Computed values

According to DFT (PBEsol), Mg₂PbHg₉S₆Te₆ (Cm, no. 8) has a calculated band-gap energy of 0.00 eV.